When the neutral H interstitial (H$_{\mathrm{i}}$) in wurtzite MgTe (Te-rich environment, 36 atoms per supercell) is calculated with PBEsol (remark: doubtful), the energy of formation is 2.07 eV. When B2 CoGa (Pm-3m) is calculated with r²SCAN+rVV10, the DOS near E$_F$ (about ±0.2 eV) is 0.571 states/eV per atom and the Fermi-surface average of v$_F$ is 2.637 10⁵ m/s. When YAlTaNbO8 (P2) is calculated with MACE-MPA-0 (machine-learned potential), the largest normal-mode wavenumber at the simulation cell's Brillouin-zone center is 782.9 cm^-1. When a (110) film of GaBi (about 13 Å thick, with As for the outermost Bi) is calculated with PBE (remark: doubtful), the DOS near E$_F$ (about ±0.2 eV) is 0.065 states/eV per atom. We ran PBE on an In atom occupying a Mg lattice site (In$_{\mathrm{Mg}}$) in B4 MgO (1 of 18 replaced) and found that its substitution energy E$_{sub}$ is 3.91 eV. When delta-WN (11-20) (8.5 Å thick film) is calculated with r2SCAN, the work function Φ is 4.49 eV. As measured, WN (phase not stated) has a work function of 5 eV. We ran MACE-MPA-0 (machine-learned potential) on In$_2$AlAs$_2$Sb (P3m1, trigonal) and found that its Voigt–Reuss–Hill shear modulus is 21.51 GPa, its Young's modulus E in the Hill approximation is 56.44 GPa, its C$_{11}$ is 85.22 GPa, its C$_{12}$ is 35.38 GPa, its C$_{13}$ is 29.69 GPa and its C$_{33}$ is 89.73 GPa. We ran LDA on the (11-20) surface of Ga2AlN3 (P3m1) (9.5 Å film) (remark: doubtful: it includes the strain energy of another functional's geometry) and found that its surface energy γ is 2.37 J m-2.